Calculated properties

HSE06 hybrid DFT gives F4 Sr1 Zn1 (No. 36) a calculated smallest direct gap of 7.15 eV.